Calculated properties

Cd4ZnS4Se (R3m), (11-20) surface, 4.1 Å film by LDA (remark: doubtful: it includes the strain energy of another functional's geometry) => surface energy per unit area 0.44 J/m²
ScVFe₂ (P4/mmm, No. 123), (110) face, 10.3 Å film by vdW-DF3-opt2 => workfunction 4.31 eV
TaNbGe (Pnma, No. 62), (001) face, 8.4 Å film by HSE06 (remark: doubtful: it includes the strain energy of another functional's geometry) => surface energy per unit area 2.45 J/m²
CrFe2Al (P4/mmm), neutral Al-on-Cr antisite, 32-atom cell, from the pure elements by BEEF-vdW (remark: doubtful: it includes the strain energy of another functional's geometry) => energy of formation -1.44 eV
CoCu₂Al₃ (P3m1, No. 156), (112̄0) face, 6.8 Å film by r2SCAN+rVV10 => net spin moment 0.24 μ_B/atom
Y₂CS (R3̄m, No. 166), neutral interstitial Cu atom, 28-atom cell by HSE06 => calculated max. energy gap near EF 0.419 eV, calculated energy of the lowest unoccupied state relative to the highest occupied state 0.000 eV
RuIr2Cu2Al4 (I-4m2), (100) surface, 6.1 Å film by optB88-vdW => workfunction 4.58 eV
LaPtGeSi (P2₁/m, No. 11), (010) face, 13.0 Å film by PBEsol => workfunction 3.94 eV
Mn₅Si₃ (P6₃/mcm, No. 193), Sb replacing Si, 8.33% Sb by r2SCAN (remark: doubtful: the cells may be in different spin or electronic states, so their differences needn't come from the stated change) => DOS within ~0.4 eV of EF 0.429 states/eV per atom, total spin magnetic moment of the cell 56.84 Bohr magnetons
In₄HgTe₃ (P2/c, No. 13), neutral Hg-on-In antisite (next to 2 Hg and 4 Te), 32-atom cell, from the pure elements by LDA (remark: doubtful: it includes the strain energy of another functional's geometry) => energy of formation 0.30 eV
AgCrTe2 (R-3m) by r2SCAN+SOC => DOS within ~0.2 eV of EF 0.122 states/eV per atom, largest single-site spin moment (m_max) 3.292 Bohr magnetons, maximum on-site orbital magnetic moment (absolute value) 0.036 Bohr magnetons
Ga₂STe₂ (Imm2, No. 44), (100) face, 12.3 Å film by LDA (remark: doubtful: it includes the strain energy of another functional's geometry) => surface energy per unit area 0.45 J/m²
Ta4Re3Ir (Pmmm) by WC => DOS within ~0.4 eV of EF 0.631 states/eV per atom
BiSeI (P21/m), sheet, 2 layers by rVV10 => cleaving energy 0.31 J/m²
ZrTi2Sn2Se10 (C2/m), sheet, 1 layer by LDA => conduction band minimum below the vacuum level 5.59 eV
Y₆ZnSe₅ (C2/m, No. 12) by PBEsol (remark: without LO-TO splitting) => ω_max(Γ) 207 cm-1
FeIr₄Zn (P4/mmm, No. 123), (110) face, 7.6 Å film by PBEsol (remark: not the ground state) => calculated E_gap 0.00 eV
Ni₇Ag₂ (P3̄1m, No. 162), neutral Ni vacancy defect (next to 6 Ag and 6 Ni), 27-atom cell by r2SCAN => DOS within ~0.4 eV of EF 1.083 states/eV per atom, spin polarisation near the Fermi level -69.51 %, largest single-site spin moment (m_max) 0.736 Bohr magnetons
ordered InP₀.₁₂₅As₀.₈₇₅ (Cm, No. 8), Fe replacing In (site 5 of 8), 1 in 16 by HSE06 => substitution energy E_sub 1.19 eV
Mg₄Au₃Cu (R3̄m, No. 166), (112̄0) face, 4.6 Å film by PBEsol (remark: doubtful) => DOS within ~0.2 eV of EF 0.422 states/eV per atom
Ti₃Ni₂Si₄ (C2/m, No. 12), (001) face, 13.6 Å film by AM05 => workfunction 3.58 eV
TlMnAsI₆ (P312, No. 149), neutral I self-interstitial, 27-atom cell by vdW-DF2 => total spin magnetic moment of the cell 14 Bohr magnetons, largest single-site spin moment (m_max) 4.222 Bohr magnetons
Rb₂ScInCl₆ (R3̄, No. 148), neutral Rb vacancy defect, 30-atom cell, from the pure elements by MACE-MPA-0 (machine-learned potential) => energy of formation 3.11 eV
Cd₆SnO₈ (Fm3̄m, No. 225), neutral O vacancy defect (5-fold site), 30-atom cell, from the pure elements by r2SCAN => energy of formation 3.77 eV
Ag₂HgSnSe₂Te₂ (Fmm2, No. 42), Bi replacing Hg, 1 in 4 by r2SCAN+rVV10 (remark: doubtful: it includes the strain energy of another functional's geometry) => substitution energy E_sub 0.50 eV
Pt5Ag6, (100) film, about 9 Å thick ({211} on the underlying cubic axes), with Ni for the outermost Pt by HSE03 => calculated E_gap 0.00 eV
PdNi₂P (Cmcm, No. 63), (001) face, 13.0 Å film by SCAN+rVV10 (remark: doubtful: it includes the strain energy of another functional's geometry) => surface energy per unit area 2.34 J/m²
Ru7B3 (P63mc) by HSE12s => DOS within ~0.4 eV of EF 0.627 states/eV per atom
YScN₂ (I4₁/amd, No. 141), (110) face, 13.3 Å film by HSE06 => ionization potential 3.59 eV
Sr4Zn (I4/m), (101) surface, 14.9 Å film by r2SCAN => surface energy per unit area 0.54 J/m²
W₂ZrMoS₈ (Pmm2, No. 25) by rev-vdW-DF2 => DOS within ~0.4 eV of EF 0.294 states/eV per atom
HfPt₃Pd₄ (Immm, No. 71), (010) face, 8.0 Å film by rev-vdW-DF2 => DOS within ~0.2 eV of EF 0.952 states/eV per atom